DFT results

At the PBEsol + Landauer transport level, interstitial O at the asymmetric 48.9° grain boundary (1 -4 0)/(-10 -2 7) (Σ51) in bcc Mo (site ranked 76 of 121 from the most stable by a learned potential, 0.81 solute atoms per nm²) (remark: the same calculation in r2SCAN missed its lab check on pure metals' clean boundaries; the solute changed the boundary's structure) shows a specific resistance added to the clean boundary's of -0.033 fΩ m², a specific resistance of 0.949 fΩ m², a mean electron reflection probability (incident from the (1 -4 0) grain) of 55.5 %, a mean electron reflection probability (incident from the (-10 -2 7) grain) of 53.2 % and a Landauer conductance per area of 0.5723 ×10¹⁵ S/m².
At the LAK + Landauer transport level, N at the asymmetric Σ75 52.2° GB with planes (3 -4 0)/(2 -11 10) in face-centred cubic Cu (energetically lowest configuration sampled, 8.34 solute atoms per square nanometre) (remark: the same calculation in r2SCAN missed its lab check on pure metals' clean boundaries; the solute changed the boundary's structure; a lower structure may exist) shows a specific resistance added to the clean boundary's of 0.905 fΩ m², a specific resistance of 1.11 fΩ m², a mean electron reflection probability of 56.3 % and a Landauer conductance per area of 0.5091 ×10¹⁵ S/m².
According to r2SCAN + Landauer transport, O at the Σ9 (221)[1-10] symmetric tilt grain boundary in fcc Rh (interstitial, 2.31 solute atoms per nm²) (remark: this method missed its lab check on pure metals' clean boundaries; may not be converged) has a specific resistance added to the clean boundary's of 0.049 fΩ m², a specific resistance of 0.454 fΩ m², a mean electron reflection probability of 50.6 % and a Landauer conductance per area of 1.115 ×10¹⁵ S/m².
At the r2SCAN + Landauer transport level, F at the (11-21)[1-100] symmetric tilt grain boundary in hcp Ru (substituting for Ru, 1.19 solute atoms per nm²) (remark: this method missed its lab check on pure metals' clean boundaries; may not be converged) shows a specific resistance added to the clean boundary's of 0.124 fΩ m², a specific resistance of 0.520 fΩ m², a mean electron reflection probability of 44.9 % and a Landauer conductance per area of 0.8641 ×10¹⁵ S/m².
At the r2SCAN + Landauer transport level, Si substituting for Co at the Σ11 (113)[1-10] symmetric tilt grain boundary in fluorite CoSi2 (solute concentration per unit boundary area: 2.13 nm⁻²) (remark: this method missed its lab check on pure metals' clean boundaries; the solute hardly binds there; the solute's site lies off the boundary plane; may not be converged) shows a specific resistance added to the clean boundary's of 0.060 fΩ m², a specific resistance of 2.04 fΩ m², a mean electron reflection probability of 62.1 % and a Landauer conductance per area of 0.3039 ×10¹⁵ S/m².
According to LAK + Landauer transport, Sn substituting for Al at the Σ3 (112)[1-10] symmetric tilt grain boundary in CsCl-type NiAl (2.49 solute atoms per nm²) (remark: the same calculation in r2SCAN missed its lab check on pure metals' clean boundaries; may not be converged) has a specific resistance added to the clean boundary's of 0.026 fΩ m², a specific resistance of 0.332 fΩ m², a mean electron reflection probability of 25.7 % and a Landauer conductance per area of 0.7764 ×10¹⁵ S/m².
At the r2SCAN + Landauer transport level, Cl substituting for Si at the (011) twin boundary in C54 TiSi2 (0.88 solute atoms per nm², with a the shortest axis and c the longest) (remark: this method missed its lab check on pure metals' clean boundaries) shows a specific resistance added to the clean boundary's of 0.169 fΩ m², a specific resistance of 0.993 fΩ m², a mean electron reflection probability of 37.8 % and a Landauer conductance per area of 0.3805 ×10¹⁵ S/m².
According to PBEsol + Landauer transport, interstitial O at the Σ5 (210)[001] symmetric tilt grain boundary in L12 Al3Sc (2.68 solute atoms per nm²) (remark: the same calculation in r2SCAN missed its lab check on pure metals' clean boundaries; may not be converged) has a specific resistance added to the clean boundary's of 0.56 fΩ m², a specific resistance of 2.04 fΩ m², a mean electron reflection probability of 54.2 % and a Landauer conductance per area of 0.2652 ×10¹⁵ S/m².
At the r2SCAN + Landauer transport level, silicon substituted for nickel at the (101) twin boundary in MnP-structured NiSi (solute concentration per unit boundary area: 1.98 nm⁻²) (remark: this method missed its lab check on pure metals' clean boundaries; a lower structure may exist; may not be converged) shows a specific resistance added to the clean boundary's of -0.32 fΩ m², a specific resistance of 1.36 fΩ m², a mean electron reflection probability of 45.9 % and a Landauer conductance per area of 0.3380 ×10¹⁵ S/m².
At the PBEsol + Landauer transport level, fcc Ir Σ5 (210)[001] symmetric tilt grain boundary with C segregant (interstitial impurity, 3.03 impurity atoms per nm²) (remark: the same calculation in r2SCAN missed its lab check on pure metals' clean boundaries; may not be converged) shows a specific resistance added to the clean boundary's of 0.040 fΩ m², a specific resistance of 0.488 fΩ m², a mean electron reflection probability of 50.2 % and a Landauer conductance per area of 1.028 ×10¹⁵ S/m².
At the LAK + Landauer transport level, Ti substituting for Ru at the Σ3 (111)[1-10] symmetric tilt grain boundary in CsCl-type RuAl (solute concentration per unit boundary area: 3.24 nm⁻²) (remark: the same calculation in r2SCAN missed its lab check on pure metals' clean boundaries; may not be converged) shows a specific resistance added to the clean boundary's of 0.82 fΩ m², a specific resistance of 2.35 fΩ m², a mean electron reflection probability of 76.6 % and a Landauer conductance per area of 0.3255 ×10¹⁵ S/m².
According to r2SCAN + Landauer transport, the (101) symmetric tilt grain boundary about the [010] axis in θ-CuAl2, with Zn replacing Al (solute concentration per unit boundary area: 1.08 nm⁻²) (remark: this method missed its lab check on pure metals' clean boundaries; a lower structure of the clean boundary exists; may not be converged) has a specific resistance added to the clean boundary's of -0.015 fΩ m², a specific resistance of 0.654 fΩ m², a mean electron reflection probability of 39.0 % and a Landauer conductance per area of 0.5960 ×10¹⁵ S/m².